DFT results

[DFT (r2SCAN)] AsGaIn5PSb4 [Cm]: energy of mixing ΔE_mix (reference states: In5GaAs2Sb4 and In5GaP2Sb4, both in space group Cm) = -0.001 meV/atom